First-principles data

compound & system & method & remark & result \\
\hline
one F atom on free-standing monolayer h-BN, 21.8° tilt grain boundary (pentagons and heptagons, N–N bonds) & inequivalent top and bottom sides of the relaxed defect, top assigned to one of them by convention & rev-vdW-DF2 on r2SCAN+rVV10 geometries & r2SCAN+rVV10 missed the one such barrier measured; bonds of the sheet break open; partly strain, at r2SCAN+rVV10's lattice constant & E$_{TS}$ for permeation (relative to the free atom) 0.91 eV; relative energy at the transition state for passing through the sheet (reference ½ F$_2$) 2.09 eV; transmission transition-state energy referenced to the adsorbed atom on the undefected layer 3.00 eV \\
lone rhenium adatom on suspended monolayer 1H-WSe$_2$ with one oxygen dopant replacing an Se atom of the upper face & - & rev-vdW-DF2 on r2SCAN+rVV10 geometries & the same calculation in r2SCAN+rVV10 missed its lab check & energy at the penetration transition state, referenced to the free atom -1.41 eV; transition-state energy of through-layer migration, adatom on the pristine layer as reference -0.46 eV \\
single Ta atom on suspended pristine single-layer 1H-MoS$_2$, 2% biaxial tension applied & - & RPBE on r2SCAN+rVV10 geometries & the same calculation in r2SCAN+rVV10 missed its lab check & energy at the penetration transition state, referenced to the free atom -1.79 eV \\
H/graphene (single atom, free-standing sheet, C₆-ring vacancy with its 6 edge atoms replaced by O) & - & r2SCAN+rVV10 & not checked against measurements; roughly relaxed, and needn't be a minimum or a saddle & E$_{rel}$ at the neck of the widest channel, free-atom reference -0.05 eV \\
one Re atom on suspended single-layer 1H-MoSe$_2$ with two adjacent Se2 double vacancies, each an empty column & - & RPBE on r2SCAN+rVV10 geometries & the same calculation in r2SCAN+rVV10 missed its lab check; the saddle is unconfirmed & energy at the penetration transition state, referenced to the free atom -4.38 eV; transition-state energy of through-layer migration, adatom on the pristine layer as reference -3.81 eV \\
one P atom on free-standing monolayer h-BN with a four-atom hole (one N and its three neighbours) whose 6 rim atoms are replaced by O & - & rev-vdW-DF2 on r2SCAN+rVV10 geometries & r2SCAN+rVV10 missed the one such barrier measured; partly strain, at r2SCAN+rVV10's lattice constant & E$_{TS}$ for permeation (relative to the free atom) 1.64 eV; transmission transition-state energy referenced to the adsorbed atom on the undefected layer 1.80 eV \\
one Cl atom on free-standing monolayer h-BN with a four-atom hole (one B and its three neighbours) & - & r2SCAN+rVV10 & not checked against measurements; roughly relaxed, and needn't be a minimum or a saddle & E$_{rel}$ at the neck of the widest channel, free-atom reference 0.96 eV \\
1H-MoS$_2$ monolayer (free-standing) with two nearest-possible S vacancies on opposite faces, plus one B atom & - & rev-vdW-DF2 on r2SCAN+rVV10 geometries & r2SCAN+rVV10 missed the one such barrier measured; bonds of the sheet break open; partly strain, at r2SCAN+rVV10's lattice constant & E$_{TS}$ for permeation (relative to the free atom) -4.69 eV; transmission transition-state energy referenced to the adsorbed atom on the undefected layer -2.01 eV \\